Simulation summary

We ran r2SCAN meta-GGA on Hf5TiN5 (C2/m) and found that its formation energy from the elements is -1.7 eV/atom.
When KH2S3 (P1) is calculated with r2SCAN+rVV10, the formation energy from the elements is -0.5 eV/atom.
We ran r2SCAN meta-GGA on orthorhombic Y2Mo3O12 (Pbcn) and found that its formation energy from the elements is -2.7 eV/atom.
We ran r2SCAN+U on CoSc2HfO6 (Ibca) and found that its formation energy from the elements is -3.4 eV/atom.
When Hf10Ge4Si8SbTe (Pmm2) is calculated with r2SCAN meta-GGA, the formation energy from the elements is -0.7 eV/atom.
When NdAg9Au17 (Imm2) is calculated with r2SCAN meta-GGA, the formation energy from the elements is -0.1 eV/atom.
When Sr7Si21N32 (Cm) is calculated with r2SCAN meta-GGA, the formation energy from the elements is -1.3 eV/atom.
When YWSi (P4/nmm) is calculated with r2SCAN meta-GGA, the formation energy from the elements is -0.5 eV/atom.
When Ga3CrO6 (P-4m2) is calculated with r2SCAN+U, the formation energy from the elements is -2.2 eV/atom.
When Ba3AgTeO6Cl (P21/m) is calculated with r2SCAN meta-GGA, the formation energy from the elements is -2.2 eV/atom.
We ran r2SCAN meta-GGA on Li2Nb3Ga7O2 (P2/c) (spin polarization neglected) and found that its formation energy from the elements is -0.8 eV/atom.
When Cr2Ge3O12 (I-4) is calculated with r2SCAN+rVV10, the formation energy from the elements is -1.7 eV/atom.